DFT results

When the reaction O-H* + Ru(C6H6)(chd) → O-Ru(chd)(C6H6·H)* (Ru(C6H6)(chd) = (benzene)(1,3-cyclohexadiene)ruthenium) on TiN(111) surface with a full O monolayer at bulk-continuation N sites, one in three O present as O-H (0.93 nm² of surface per supercell) is calculated with optB88-vdW//r2SCAN+rVV10 (remark: not checked against measurements), the reaction energy from the separated reactants to the adsorbed products is 0.47 eV.
We ran optB88-vdW//r2SCAN+rVV10 on the reaction Mo(cht)(CO)2* + H2 → MoH(CO)2(cht·H)* on non-crystalline HfO2 (OH coverage 6.7 nm⁻²) carrying the Mo(cht)(CO)2* fragment of Mo(cht)(CO)3 → Mo(cht)(CO)2* + CO (1.19 nm² of surface per supercell) (remark: not checked against measurements; one patch of a glass that a learned potential made; the precursor's own reaction is doubtful; the reference surface relaxed to a lower form; the surface rearranged as it relaxed) and found that its energy of the adsorbed products relative to the separated reactants, with surface annealing is 0.25 eV.
We ran rev-vdW-DF2//r2SCAN+rVV10 on the reaction Ru(EtCp)2 → C14H17Ru* + H* (by C-H scission; Ru(EtCp)2 = bis(ethylcyclopentadienyl)ruthenium) at a full inhibitor layer of acetone (bound by acetone → C3H5O* + ½ H2; 4.4 per nm²), less one molecule per cell, on clean Ru(0001) surface (1.57 nm² of surface per supercell) (remark: not checked against measurements; the inhibitors move aside, over an unknown barrier) and found that its reaction energy from the separated reactants to the adsorbed products is -0.59 eV.
When the reaction Mo(MeCp)(CO)2(NO) → Mo(MeCp)(CO)(NO)* + CO (Mo(MeCp)(CO)2(NO) = dicarbonyl(methylcyclopentadienyl)(nitrosyl)molybdenum) at a full inhibitor layer of (dimethylamino)trimethylsilane (bound by SiMe3(NMe2) + H* → SiC3H9* + C2H7N; 2.8 per nm²), less one molecule per cell, on amorphous SiO2 with 4.1 OH per 100 Å² of surface (1.45 nm² of surface per supercell) is calculated with r2SCAN+rVV10 (remark: not checked against measurements; one patch of a glass that a learned potential made; the slab has a lower form), the reaction energy from the separated reactants to the adsorbed products is 0.93 eV and the energy of the separated products relative to the separated reactants is 1.11 eV.